First-principles data

Task: estimate the transition-state theory on RPBE//r2SCAN+rVV10 result for the etch step (*O)SiCl3 + HF(g) → *OH + SiCl3F(g) (HF breaking the last Si-O back bond; once the site has reacted with 2 HCl) on α-cristobalite SiO2(101) with 4.9 Cl per nm² (1.63 nm² cell) (remark: r2SCAN+rVV10 missed its lab check on barriers).
Answer: log10 of the reaction rate per free site in s⁻¹ from the gas phase at 1 Torr and 25 °C -16.7, log10 of the reaction rate per free site in s⁻¹ from the gas phase at 1 Torr and 250 °C -8.6 and log10 of the reaction rate per free site in s⁻¹ from the gas phase at 1 Torr and 600 °C -4.2